Calculated properties

amorphous Si-H (39 at.% H, balance Si, ρ = 1.819 g/cm³) | r2SCAN+rVV10 (remark: a learned potential made the glass) | Young's modulus: 52.8 GPa | mean coordination: 4.00 | mean bond length: 2.350 Å | formation energy: 0.178 eV/atom | pressure: 0.47 GPa
amorphous (Ga₂O₃)₀.₃₂₅(SiO₂)₀.₃₈₄(SnO₂)₀.₂₉₁ | r2SCAN with HSE06's shift (remark: a learned potential made the glass) | refractive index at 633 nm: 1.796
amorphous Ti0.45Hf0.31W0.15Ta0.09O2.195 | r2SCAN with HSE06's shift (remark: a learned potential made the glass) | calculated Tauc gap: 4.11 eV | refractive index at 633 nm: 2.172
amorphous Ga0.17Sb0.15Te0.62Se0.06 | r2SCAN with HSE06's shift (remark: a learned potential made the glass; this method failed a lab check: Tauc gap, between like materials) | calculated Tauc gap: 0.781 eV